Calculated properties

4H-carborundum (space group P6$_{3}$mc), complex of vanadium incorporated on the Si sublattice and a C monovacancy, 4H polytype, charge -2, spin 1/2, on the hexagonal site of C and the quasi-cubic site of Si, about Cs symmetry, nucleus: V with 3 C at 2.12 to 2.26 Å and 3 Si at 2.49 to 2.59 Å, part of the defect and with the most spin
functional: DD-PBE0 on HSE06 geometries
remark: not checked against measurements
C$_{Q}$(⁵¹V): 6.46 MHz